4H-SiC [P63mc], Cl on C's site next to Mg on Si's site, 4H polytype, charge -1, C1 symmetry, atom: the defect's Mg, with 3 C and 1 Cl as neighbours | r2SCAN meta-GGA | Einstein frequency along the stiffest axis (all other atoms fixed): 453 cm-1 | second-highest vibrational wavenumber from the single-atom partial Hessian (all other atoms frozen): 442 cm-1 | Einstein-oscillator wavenumber ν̃_E for one atom vibrating along its axis of smallest force constant in an otherwise rigid lattice: 354 cm-1